DFT results

* CuRhO2 [R-3m]: r²SCAN+U ρ 7.97 g/cm^3, energy above the convex hull of competing phases 230 meV per atom